{"formula": "one added water molecule (whole or as two hydroxyls) in amorphous InGaZnO4 (cooled at 270 K/ps)", "case": "at a site beside a void where it rests at charge 0 as two hydroxyls, with O bonded to Ga at 1.88 Å, In at 2.14 Å, and O bonded to Ga at 1.90 Å, In at 2.24 Å", "xc": "HSE06 (relaxed in HSE06)", "remark": "a learned potential made the glass; not checked against measurements, and a related check on crystals missed; one site in one model; includes a lasting rearrangement of the glass", "energy as two hydroxyls less that as the whole molecule [eV]": -0.44}